Compound; Symmetry; System; Method; Remark; Result
W2GeSi3; P21/m; -; DFT-PBEsol; -; lowest optical phonon frequency at Γ (imaginary shown as negative) 133.0 cm⁻¹
Cr5NiS8; P-1; (100) surface, 10.1 Å film; DFT-r2SCAN; "not the ground state; doubtful"; specific surface energy 0.52 J m-2
zirconium nickel indium antimonide Zr₂Ni₂InSb; I4̄2d; -; DFT-r2SCAN; doubtful; orientationally averaged effective hole mass (harmonic average) 0.744 m_0
YScAgCu; P4mm; (110) surface, 11.9 Å film; r²SCAN+SOC; doubtful: it includes the strain energy of another functional's geometry; specific surface energy 1.16 J m-2